crystal  space group  system  theory  result
cubic ordered Si0.125Ge0.875  No. 215  -  DFT (r2SCAN)  energy of formation 0.01 eV per atom
MoCo2B4  -  (001) thin film, roughly 12 Å in thickness, outermost Co sites occupied by Mn  DFT-PBEsol  density of states within about 0.2 eV of the Fermi level 0.417 states/eV per atom; spin polarisation near the Fermi level 7.61 %; largest spin moment on one atom 1.072 μB